Relaxed structures from a DFT study of the aqueous half-reaction [WO2F2(OH)2]²⁻ + e⁻ ⇌ [WO2F2(OH)2]³⁻

They can include metastable forms and fragments. Learned potentials proposed many of the starting structures.

A dissolved species (2 F, 2 H, 4 O and 1 W atoms, charge -3, doublet), relaxed in B3LYP-D4 in a continuum of water:
9
pbc="F F F"
W -0.048 -0.195 0.056
F 0.739 1.736 0.379
F -0.161 0.706 -1.875
O -1.872 0.673 0.514
O 0.255 -0.566 1.843
O 1.909 -0.724 -0.389
O -0.768 -1.671 -0.663
H -2.253 0.325 1.335
H 2.2 -0.284 -1.201

A dissolved species (2 F, 2 H, 4 O and 1 W atoms, charge -3, doublet), relaxed in B3LYP-D4 in a continuum of water:
9
pbc="F F F"
W 0.321 0.183 0.001
F -1.098 -0.349 -1.466
F -1.162 -0.879 1.108
O 1.227 -1.627 -0.46
O 1.314 1.007 -1.325
O -0.801 1.917 0.215
O 1.214 0.4 1.541
H 0.659 -2.366 -0.198
H -1.673 1.714 0.583

A dissolved species (2 F, 2 H, 4 O and 1 W atoms, charge -3, doublet), relaxed in B3LYP-D4 in a continuum of water:
9
pbc="F F F"
W -0.347 -0.143 -0.109
F 1.007 -0.1 1.525
F 1.264 1.04 -0.82
O 0.689 -1.804 -0.814
O -1.151 0.117 -1.72
O -1.179 1.601 0.659
O -1.431 -1.184 0.914
H 1.641 -1.696 -0.673
H -0.493 2.169 1.038

A dissolved species (2 F, 2 H, 4 O and 1 W atoms, charge -3, doublet), relaxed in B3LYP-D4 in a continuum of water:
9
pbc="F F F"
W 0.236 -0.19 -0.535
F 1.943 0.885 -1.027
F -0.654 1.697 -0.068
O 1.208 -1.706 -0.413
O 0.673 0.136 1.555
O -1.529 -1.071 0.029
O -0.382 0.059 -2.24
H 0.279 0.992 1.773
H -1.774 -0.801 0.926

A dissolved species with 12 outer waters (2 F, 26 H, 16 O and 1 W atoms, charge -3, doublet), relaxed in B3LYP-D4 in a continuum of water:
45
pbc="F F F"
W 0.932 -1.817 2.249
F -1.113 -1.347 2.088
F 0.268 -2.118 4.235
O 0.215 -3.662 1.992
O 1.165 -1.496 0.533
O 1.06 0.04 2.83
O 2.519 -2.35 2.767
H -0.606 -3.723 1.465
H 0.535 0.694 2.303
O -2.83 2.407 -1.964
H -3.071 2.231 -2.887
H -2.211 3.173 -2.015
O 1.01 3.728 -0.141
H 1.638 4.423 0.105
H 0.372 4.142 -0.773
O -2.257 -3.153 0.508
H -1.966 -2.843 -0.38
H -1.999 -2.411 1.101
O 1.372 -3.917 5.793
H 0.749 -4.085 6.515
H 0.945 -3.208 5.245
O 1.078 -5.699 3.605
H 1.215 -5.195 4.435
H 0.74 -5.012 2.981
O -1.331 -2.083 -1.899
H -1.978 -2.084 -2.62
H -1.213 -1.127 -1.664
O 0.188 3.114 -5.87
H -0.322 3.915 -6.082
H 0.186 3.108 -4.858
O -0.841 4.374 -2.066
H -1.057 5.269 -2.38
H -0.392 3.92 -2.864
O -0.401 1.789 1.306
H 0.13 2.523 0.927
H -0.658 1.265 0.513
O 1.36 1.73 -2.132
H 0.942 2.233 -2.894
H 1.413 2.405 -1.418
O -0.966 0.519 -1.139
H -0.134 0.874 -1.534
H -1.668 1.13 -1.47
O 2.63 -0.749 -1.669
H 2.235 0.119 -1.893
H 2.117 -1.045 -0.882

A dissolved species with 12 outer waters (2 F, 26 H, 16 O and 1 W atoms, charge -3, doublet), relaxed in B3LYP-D4 in a continuum of water:
45
pbc="F F F"
W 0.181 -0.001 -0.763
F -1.074 0.147 -2.439
F -1.468 -1.262 -0.231
O 0.937 -1.71 -1.578
O 1.334 1.141 -1.492
O -0.973 1.444 0.156
O 0.943 -0.468 0.881
H 0.475 -1.952 -2.396
H -0.698 1.589 1.074
O 1.795 3.368 0.102
H 1.767 2.538 -0.429
H 0.951 3.799 -0.157
O 2.834 0.433 -3.658
H 2.323 0.791 -2.89
H 3.204 -0.401 -3.293
O 0.296 -0.314 -4.722
H -0.241 -0.151 -3.913
H 1.211 -0.093 -4.44
O 1.026 2.921 2.81
H 1.288 2.981 1.865
H 0.569 2.056 2.904
O 1.713 -2.851 1.528
H 1.846 -2.826 2.486
H 1.451 -1.898 1.271
O -3.627 1.582 0.537
H -2.651 1.56 0.329
H -3.779 2.457 0.924
O -0.157 0.38 3.073
H -1.093 0.149 2.906
H 0.308 0.028 2.24
O -0.835 3.967 -0.75
H -0.947 3.023 -0.446
H -1.396 4.487 -0.156
O 3.518 -1.871 -2.191
H 3.651 -2.721 -2.636
H 2.552 -1.867 -1.924
O -2.691 -0.603 2.074
H -2.222 -0.87 1.248
H -3.225 0.162 1.774
O -0.839 -3.672 0.809
H -1.091 -2.834 0.358
H 0.083 -3.491 1.112
O -2.553 -3.29 2.982
H -2.77 -2.352 2.811
H -1.926 -3.506 2.252
